With RPBE//r2SCAN+rVV10, we obtain for the reaction CaBr* + F* + HBr(g) → CaBr2* + HF(g) at a top Ca atom (originally bonded to 7 F) on (111) facet of CaF2 (1.52 nm² cell) (remark: not checked against measurements; a state may be metastable) a reaction energy of the ligand's uptake of 0.13 eV.

With RPBE ΔSCF on r2SCAN+rVV10 geometries, we obtain for a surface Mo atom (bonded to 10 Mo, and to C and Hf of the adsorbate; 0.1 Å above the adsorbate-free surface's top heavy atom) beside intact adsorbed Hf(MeCp)2Me(OMe) on Mo(110) (clean surface) (coverage 0.65 per nm²) (remark: its lab check passed, but had no case like this; partly dissociated, with a bond stretched by over 18%; at best metastable, as a reacted form is lower) a core-level Mo 3d5/2 binding energy (from the Fermi level, calibrated to one measured line) of 227.70 eV and a core-level Mo 3d5/2 binding-energy shift (relative to the substrate's own line) of -0.19 eV.

With r2SCAN, we obtain for an In atom (neighbours O at 2.16, 2.16, 2.24, 2.25 and 2.34 Å; H at 1.87 Å; nearest metal Zn at 3.15 Å; 1.87 Å from the defect) at an O vacancy holding two H (charge 0; as two H on metals; the missing O was bonded to 3 In; nearest metals In at 1.8 Å, In at 2.2 Å, In at 2.3 Å, In at 3.1 Å and In at 3.3 Å) in indium zinc oxide (amorphous, 5 In per 1 Zn) (remark: such values missed their lab check, which had only other elements; a learned potential made the glass; includes a lasting rearrangement of the glass) a quadrupole coupling C_Q of ¹¹⁵In of 177 MHz and a field-gradient asymmetry η of 0.35.

With rev-vdW-DF2, we obtain for MoH2Cp2 adsorbed on Mo/Si-terminated tetragonal MoSi2(110) a zero-point energy change on adsorption of -0.1 eV, a net Bader charge on the adsorbate of -0.57 e, a work function change on adsorption (one adsorbate per 1.61 nm²) of -0.47 eV and a highest harmonic wavenumber of the adsorbate of 3152 cm-1.

Calculations on Mo(NH3)I2 adsorbed on the Mo/N-terminated (001) surface of β-Mo2N with rev-vdW-DF2 (remark: some starts fell apart, so it may be short-lived) yield a net Bader charge on the adsorbate of -0.18 e, a work function change on adsorption (one adsorbate per 1.08 nm²) of -0.64 eV and a highest harmonic wavenumber of the adsorbate of 3417 cm-1.

With rev-vdW-DF2, we obtain for the sublimation Ga2(C6H15OSi)4H2(s) → Ga2(C6H15OSi)4H2(g) (C6H15OSi has SMILES CC(C)(C)[Si](C)(C)[O-]) (molecular crystal, space group Pbcn, 4 formula units per primitive cell, hypothetical packing copied from the Al analogue) (remark: this method missed its lab check on differences between like compounds; this functional's sublimation energies depend on the pseudopotentials) a static sublimation energy (no vibrations) of 158.8 kJ/mol, a sublimation enthalpy at 298 K (estimated as the static energy minus 2RT) of 153.9 kJ/mol, an energy to separate the crystal into unrelaxed molecules of 170.1 kJ/mol and an energy change of a free molecule on relaxing from its shape in the crystal of -11.2 kJ/mol.

With PBEsol, we obtain for amorphous solid Ru24Ta36C40 (melt-quenched) (remark: some light atoms bonded to each other; one sample is partly crystalline; a learned potential made the glass) a density of states at the Fermi level of 0.45 states/(eV atom).

Calculations on an In atom (bonded to 5 O; 3.31 Å from the defect) at an O vacancy with one H 2.3 Å away (charge -1; as H on metal; the missing O was bonded to 1 In, 1 Ga and 1 Zn; the metals nearest to the vacant site are Ga at 1.6 Å, In at 1.8 Å, Zn at 2.6 Å, Zn at 2.9 Å and Ga at 3.4 Å) in amorphous mixed oxide of indium, gallium and zinc in the atomic proportions 2:1:1 with r2SCAN (remark: not checked against measurements; a learned potential made the glass; metals trap two of the electrons, and in HSE06 such forms are almost never as stable as charge +1; without the cell's charged background, about 0.2 eV higher per unit of positive charge; with the core hole its sign may differ) yield an initial-state In 1s binding-energy shift (relative to its element's mean in the defect-free film) of -0.01 eV and an initial-state In 1s binding-energy shift (relative to the same atom without the defect) of 0.02 eV.

With r2SCAN, we obtain for a Ga atom (bonded to 4 O; 2.74 Å from the defect) at interstitial H (charge -1; as a hydroxyl; nearest metals Zn at 2.3 Å, Ga at 2.4 Å, Ga at 2.5 Å, Ga at 2.7 Å and Ga at 2.8 Å) in gallium zinc oxide (amorphous, 2 Ga per 1 Zn) (remark: not checked against measurements; a learned potential made the glass; metals trap two of the electrons; includes a lasting rearrangement of the glass; without the cell's charged background, about 0.2 eV higher per unit of positive charge; with the core hole its sign may differ) an initial-state Ga 1s binding-energy shift (relative to its element's mean in the defect-free film) of 0.25 eV and an initial-state Ga 1s binding-energy shift (relative to the same atom without the defect) of 0.20 eV.

With r2SCAN ΔSCF on r2SCAN+rVV10 geometries, we obtain for a surface Ge atom (bonded to Si and 2 Ge, and to Mo of the adsorbate; 0.5 Å below the adsorbate-free surface's top heavy atom) beside intact adsorbed MoO2Cl2 on adsorbate-free (100) surface of Si0.5Ge0.5 with p(2×2)-ordered tilted dimers (coverage 0.82 per nm²) (remark: its lab check passed, but had no case like this; one random arrangement of the alloy; a 3p hole stands in for the 3d one; at best metastable, as a reacted form is lower) a core-level Ge 3d5/2 binding energy (from the vacuum level of the adsorbate-free surface, calibrated to one measured line) of 33.86 eV, a core-level Ge 3d5/2 binding-energy shift (relative to the substrate's own line) of -0.06 eV, an initial-state part of the Ge 3d5/2 shift (relative to the substrate's own line) of 0.09 eV and a final-state (screening) part of the Ge 3d5/2 shift (relative to the substrate's own line) of -0.15 eV.

Calculations on the reaction AlH(CH3)2Cl* + NiCl* → Al(CH3)2Cl* + NiHCl* on the Al-terminated NiAl(100) surface with optB88-vdW//rev-vdW-DF2 (remark: the same calculation in rev-vdW-DF2 missed its lab check; a bond is so stretched that an adsorbate may be little more than its pieces; further bonds break past the saddle) yield an activation barrier from the separately adsorbed reactants of 0.72 eV.

With HSE06, we obtain for Sn on Hf's site next to Ta on Hf's site in monoclinic HfO2 (P21/c) (in its lowest form at each charge) (remark: not checked against measurements) a lowest principal value of the elastic dipole (positive if it expands the crystal) (charge +1, Fermi level at the valence band top) of -8.5 eV, a middle principal value of the elastic dipole (positive if it expands the crystal) (charge +1, Fermi level at the valence band top) of -5.5 eV and a highest principal value of the elastic dipole (positive if it expands the crystal) (charge +1, Fermi level at the valence band top) of 1.2 eV.

With r2SCAN on HSE06 geometries, we obtain for Sc on Zr's site in monoclinic ZrO2 (P21/c) (charge 0, spin 1/2, about C1 symmetry, nucleus: O with 2 Zr at 2.17 to 2.26 Å and 1 Sc at 2.20 Å, with the most spin) (remark: a lower, rearranged state exists) a quadrupole coupling eQVzz/h of ¹⁷O of -12.5 MHz and a net spin on the atom (in its Voronoi cell) of 0.723 electrons.

Calculations on Bi migration by the vacancy mechanism in ScAl (Pm-3m) (on Al's site, paired with a vacancy of Al) with r2SCAN (remark: this method missed its lab check; the whole cell distorts, so it may depend on the cell's size; an upper bound) yield an activation energy of diffusion at a fixed vacancy concentration of 2.26 eV.

Calculations on F-43m AlSb with [Si_Al] = 1.1×10²¹ cm⁻³ (6.25% of Al sites) (periodic array of neutral dopants, at the undoped r2SCAN+rVV10 lattice, no spin-orbit coupling) with HSE06 on r2SCAN geometries (remark: not checked against measurements; its carriers are neither clearly free nor bound) yield a calculated mean energy of the minority-spin impurity band in the gap (above the valence band edge) of 1.63 eV, a calculated bottom of the minority-spin impurity band in the gap (above the valence band edge) of 1.23 eV, a calculated top of the minority-spin impurity band in the gap (above the valence band edge) of 1.80 eV, a filling of the minority-spin impurity band in the gap of 36 %, a share on Si of the minority-spin impurity band in the gap of 15 % and a share on Si's neighbors of the minority-spin impurity band in the gap of 35 %.

Calculations on a C atom (in C4H10AlO; bonded to 3 H and Al) of the adsorbed product of the step AlMe2(OiPr) → AlMe(OiPr)* + Me* on Pt(111) (clean surface) (coverage 0.94 per nm²) with RPBE ΔSCF on r2SCAN+rVV10 geometries (remark: not checked against measurements; the program warned about the relaxation's electronic state; the product may have lower forms) yield a core-level C 1s binding-energy shift (relative to C bonded to 3 H and Al in gaseous AlMe2(OiPr), after adding the adsorbate-free surface's work function) of -1.02 eV.

Calculations on Pca2₁ HfO2 with La on 6.25% and W on 3.12% of the cation sites (stress-free, one quasi-random Hf29La2WO64 cell, single domain, axis 1 the long one and 3 along the polarization as counted from fluorite) with LDA (remark: not checked against measurements) yield a piezoelectric constant e33 of -1.64 C/m², a piezoelectric constant e31 of -1.53 C/m², a piezoelectric constant e32 of -1.37 C/m², a piezoelectric constant e15 of -0.17 C/m² and a piezoelectric constant e24 of 0.72 C/m².

With HSE06-D3(BJ)//r2SCAN+rVV10, we obtain for the reaction Hf* + 4 F* + Hdmae(g) → Hf vacancy + HfF3(dmae)(g) + HF(g) (dmae = 2-dimethylaminoethoxide) at a top Hf atom (originally bonded to 6 F) on (100) facet of HfF4 (1.52 nm² cell) (remark: r2SCAN+rVV10 missed its lab check on which materials etch) an overall reaction energy per atom removed of 2.93 eV.

Calculations on the band of the Si-O stretch of OH bonded to Si (the lower in wavenumber of 2 such; one mode per cell) at the reacting site after the step O-H* + SiMe2(NMe2)2 → O-SiMe(NMe2)2* + CH4 on (101) surface of α-cristobalite SiO2 with 4.9 Q³ silanols/nm² (1.6 nm² cell) with rev-vdW-DF2 (remark: not checked against measurements; the product may have lower forms) yield an infrared intensity (per cell, field normal to the surface) of 0.0 km/mol.

With harmonic transition-state theory on r2SCAN+rVV10//rev-vdW-DF2, we obtain for Ru(CH2CHCHCH2)(CO)3_ads → Ru(CO)3_ads + CH2CHCHCH2_ads on the Ru(0001) slab (areal density of preadsorbed CH2CHCHCH2 = 1.9 nm⁻²) (1.59 nm² cell) (remark: the same calculation in rev-vdW-DF2 missed its lab check on clean surfaces' barriers; a ligand is bound by another atom than usual; may be too fast, as any rise to the separated fragments isn't counted) a log10 of the forward rate constant in s⁻¹ (200 °C) of 2.2, a log10 of the forward rate constant in s⁻¹ (300 °C) of 4.1 and a log10 of the forward rate constant in s⁻¹ (400 °C) of 5.4.

With HSE06, we obtain for an antimony-on-lanthanum substitution (SbLa) in hexagonal La2O3 (P-3m1, trigonal) (net spin 1 μB at charge -1 and 0 μB at charge -2, in a metastable form at charge -1) (remark: one charge is never the lowest (negative U); such barriers missed their lab check, and real ones can be far lower) a classical capture barrier from the configuration-coordinate curves (electron capture at charge -1) of 0.20 eV and a Marcus capture barrier (electron capture at charge -1) of 0.24 eV.

Calculations on interstitial O near the interface of amorphous HfO2 on amorphous InGaZnO4 (0.8 Å into the amorphous HfO2 from interface 2, bonded to 1 Hf + 1 In + 1 O at charge 0, bonded to 3 Hf + 1 In at charge -2, Fermi level at the VBM of amorphous InGaZnO4, against O2 molecules) with HSE06 (remark: one site in one model; not checked against measurements) yield a formation energy (charge 0) of 0.79 eV and a formation energy (charge -1) of 3.21 eV.

With r2SCAN on HSE06 geometries, we obtain for Al on Zr's site next to W on Hf's site in HfZrO4 (Pc) (polar orthorhombic phase, Hf and Zr in alternate (001) planes, charge +2, spin 1/2, about C1 symmetry, nucleus: O with 1 Al at 1.99 Å, 1 Zr at 2.06 Å and 1 Hf at 2.16 Å, 2.35 Å from the atom with the most spin) (remark: in a test radical the isotropic part was over 25% off the all-electron value) an isotropic ¹⁷O hyperfine coupling a of -47.8 MHz and an axial ¹⁷O hyperfine coupling b (A∥ = a + 2b) of -35.4 MHz.

With HSE06 on r2SCAN+rVV10 geometries, we obtain for tetragonal (P42/nmc) ZrO2 with Ca on 6.25% of the cation sites and compensating vacancies on 3.12% of the O sites (clamped to the polar phase's (111) plane at +2% biaxial strain, in its own lowest orientation, one quasi-random Zr30Ca2O62 cell) (remark: the same calculation in r2SCAN+rVV10 missed its lab check; the tetragonal cell is distorted, and is tetragonal only on average) an energy relative to the monoclinic film of -41.3 meV per formula unit.

Calculations on a zirconium-on-magnesium substitution (ZrMg) in cubic Mg1 O1 (Fm-3m, cubic) (net spin 0 μB at charge +2 and 1 μB at charge +1) with HISS + one-dimensional multiphonon theory with HSE06 coupling (remark: the carrier changes its orbital on the way; from an extrapolated curve; other routes probably dominate; such values missed their lab check badly, and real capture can be far faster) yield a direct multiphonon capture cross-section at 300 K (electron capture at charge +2) of 9.2e-19 cm².

With HSE06, we obtain for a carbon–vacancy defect pair (CO–VO) in α-Al2O3 (R-3c, rhombohedral) (net spin 0 μB at charge 0 and 1 μB at charge -1) (remark: a lower electronic state was found; such values missed their lab check) an emission width at 0 K (electron capture at charge 0) of 0.71 eV and an emission width at 0 K (hole capture at charge -1) of 0.67 eV.

With r2SCAN ΔSCF on r2SCAN+rVV10 geometries, we obtain for a Ga atom (in CH3Ga; bonded to C, and to 3 O of the surface) of the adsorbed product of the step O-H* + O-GaMe2* → (O)2GaMe* + CH4 (earlier: GaMe3 binds at O-H and loses Me as CH4) on hydroxyl-covered wurtzite-type ZnO(0001) bearing 5.6 bridge-bonded OH groups per square nanometer (coverage 0.92 per nm²) (remark: not checked against measurements; the slab has an unscreened polarization field; the product may have lower forms) a core-level Ga 2p3/2 binding-energy shift (relative to Ga bonded to 3 C in gaseous GaMe3) of -3.26 eV, an initial-state part of the Ga 2p3/2 shift (relative to Ga bonded to 3 C in gaseous GaMe3) of -2.16 eV and a final-state (screening) part of the Ga 2p3/2 shift (relative to Ga bonded to 3 C in gaseous GaMe3) of -1.10 eV.

With harmonic transition-state theory on RPBE//rev-vdW-DF2, we obtain for SiH2I2(ads) → SiH2I(ads) + I(ads) on Si-terminated CoSi2(111), CO-precovered at 3.6 nm⁻² (1.12 nm² cell) (remark: any barrier to entering the layer is left out) a log10 of the reaction probability per collision from the gas (300 °C, if the layer doesn't block it) of -12.4.

Calculations on an O atom (bonded to 1 In and 2 Ga; 2.22 Å from the defect) at interstitial H (charge +1; as a hydroxyl; nearest metals Ga at 2.4 Å, Ga at 2.6 Å, In at 2.8 Å, In at 3.1 Å and Zn at 3.3 Å) in amorphous InGaZnO4 of low density (5.24 g/cm³) with LAK on r2SCAN geometries (remark: such values missed their lab check; a learned potential made the glass; includes a lasting rearrangement of the glass) yield a quadrupole coupling C_Q of ¹⁷O of 3.96 MHz.

With HSE06, we obtain for F interstitial in amorphous In-Zn-O (In:Zn = 2:1) (at a site where it rests at charge -1 as a fluoride ion, with F bonded to Zn at 2.07 Å, Zn at 2.08 Å, Zn at 2.24 Å, Fermi level at the conduction band minimum, against ½F2) (remark: a learned potential made the glass; not checked against measurements; one site in one model) a formation energy (charge -1) of -2.58 eV.

With harmonic transition-state theory on optB88-vdW//rev-vdW-DF2, we obtain for the reaction Al(C2H5)2(Cp)* → Al(C2H5)2* + (Cp)* on Al/Sc-terminated Al3Sc(111) (remark: the same calculation in rev-vdW-DF2 missed its lab check on barriers; an adsorbate's ring lies on the surface, and has nearly left its metal) a log10 of the forward rate constant in s⁻¹ (200 °C) of 12.4, a log10 of the forward rate constant in s⁻¹ (300 °C) of 12.6 and a log10 of the forward rate constant in s⁻¹ (400 °C) of 12.8.

Calculations on Ba-substituted polar orthorhombic Hf0.5Zr0.5O2 with Ba on 3.12% of cation sites and 1.56% of the O sites vacant to compensate it (clamped to the polar phase's (111) plane at -3% biaxial strain, in its own lowest orientation, one quasi-random Zr16Hf15BaO63 cell) with PBEsol (remark: not checked against measurements) yield a shortest edge of the pseudocubic cell of 4.988 Å, a middle edge of the pseudocubic cell of 5.030 Å and a longest edge of the pseudocubic cell of 5.193 Å.